DFT results

- AcNb₂Te [P4/mmm, #123], nonmagnetic calculation: r2SCAN+rVV10 ΔHf -0.58 eV per atom
- W₃PoTe₁₂O₄₈ [P1̄, #2]: r2SCANh ΔHf -1.13 eV per atom
- ThNi₂Si₂ [I4/mmm, #139]: r2SCAN ΔHf -0.86 eV per atom
- Ge₇Se₁₂F₄ [P4̄, #81]: HSE06+D3 ΔHf -0.75 eV per atom